Calculated properties

gaseous Mo(NtBu)2(NMe2)2, name: bis(tert-butylimido)bis(dimethylamido)molybdenum; ωB97X-D3(BJ); shortest center-to-ligand Mo-N distance 1.731 Å; maximum Mo–N distance (central atom to ligand) 1.955 Å; smallest angle between two Mo–N bonds at the same Mo atom 107 degrees; widest angle at molybdenum between two Mo–N bonds 115 degrees
gaseous Mo(NtBu)2(NH2)2⁺, doublet, cation of: diamidobis(tert-butylimido)molybdenum; ωB97X-D3(BJ); shortest center-to-ligand Mo-N distance 1.750 Å; maximum Mo–N distance (central atom to ligand) 1.920 Å; smallest angle between two Mo–N bonds at the same Mo atom 100 degrees; widest angle at molybdenum between two Mo–N bonds 116 degrees
gaseous Mo(NtBu)2(NH2)2⁻, doublet, anion of: diamidobis(tert-butylimido)molybdenum; ωB97X-D3(BJ); shortest center-to-ligand Mo-N distance 1.763 Å; maximum Mo–N distance (central atom to ligand) 2.045 Å; smallest angle between two Mo–N bonds at the same Mo atom 86 degrees; widest angle at molybdenum between two Mo–N bonds 116 degrees
Mo adatom on freestanding h-BN monolayer with one B vacancy and 3 O substituents on its rim, at the transition state for passing through; r2SCAN+rVV10; distance of closest approach between Mo and N atoms 2.19 Å; E_def of the sheet 9.10 eV
gaseous Mo(NEt2)6; PBE0-D3(BJ) (remark: a species has a lower, rearranged form); minimum Mo-N distance from the central atom to a ligand 2.036 Å; largest Mo-N separation between central Mo and a ligand N 2.051 Å; central Mo atomic charge from intrinsic atomic orbitals 1.50 e; QTAIM atomic charge q(Mo) at the central atom 2.43 e
gaseous Mo(NtBu)(NH2)2⁺, doublet, cation of: diamido(tert-butylimido)molybdenum; ωB97X-D3(BJ); shortest center-to-ligand Mo-N distance 1.664 Å; maximum Mo–N distance (central atom to ligand) 1.909 Å; smallest angle between two Mo–N bonds at the same Mo atom 110 degrees; widest angle at molybdenum between two Mo–N bonds 134 degrees
gaseous Mo(NtBu)2(Me-amd)2, Me-amd: N,N'-dimethylacetamidinato; PBE0-D3(BJ); minimum Mo-N distance from the central atom to a ligand 1.732 Å; largest Mo-N separation between central Mo and a ligand N 2.424 Å; central Mo atomic charge from intrinsic atomic orbitals 1.42 e; QTAIM atomic charge q(Mo) at the central atom 2.39 e
gaseous Mo(NEtMe)6; PBE0-D3(BJ); minimum Mo-N distance from the central atom to a ligand 2.028 Å; largest Mo-N separation between central Mo and a ligand N 2.039 Å; central Mo atomic charge from intrinsic atomic orbitals 1.50 e; QTAIM atomic charge q(Mo) at the central atom 2.44 e